r2SCAN run on W2B (space group P3221) finished: theoretical density = 17.07 g/cm^3, energy above the lowest-energy combination of other phases = 12 meV/atom, energy of cohesion = 7.63 eV/atom, DOS at the Fermi level = 0.51 per eV per atom; vs lab value: W2B (I4/mcm): density = 17.09 g/cm³
r2SCAN run on Cu24PbGe7 (space group #44) finished: theoretical density = 9.15 g/cm^3, energy above the lowest-energy combination of other phases = 51 meV/atom, energy of cohesion = 3.81 eV/atom, DOS at the Fermi level = 0.26 per eV per atom
r2SCAN+rVV10 run on BaRhCu (space group Imma) finished: theoretical density = 8.68 g/cm^3, energy above the lowest-energy combination of other phases = 4 meV/atom, energy of cohesion = 4.19 eV/atom, DOS at the Fermi level = 0.32 per eV per atom
r2SCAN+D4 run on Sb8Te (space group #164) finished: theoretical density = 6.88 g/cm^3, energy above the lowest-energy combination of other phases = 58 meV/atom, DOS at the Fermi level = 0.60 per eV per atom
r2SCAN+rVV10 run on KLa3Eu2 (space group P-3m1) finished: theoretical density = 5.01 g/cm^3, energy above the lowest-energy combination of other phases = 62 meV/atom, energy of cohesion = 3.01 eV/atom, DOS at the Fermi level = 1.03 per eV per atom
r2SCAN run on Ga33O47 (space group #6) finished: theoretical density = 5.82 g/cm^3, energy above the lowest-energy combination of other phases = 28 meV/atom
r2SCAN run on Tl2ZnB2O5 (space group #5) finished: theoretical density = 5.88 g/cm^3, energy above the lowest-energy combination of other phases = 35 meV/atom, energy of cohesion = 5.09 eV/atom
r2SCAN run on Li5Ag15Po3 (space group #147) finished: theoretical density = 7.79 g/cm^3, energy above the lowest-energy combination of other phases = 27 meV/atom, energy of cohesion = 2.80 eV/atom, DOS at the Fermi level = 0.17 per eV per atom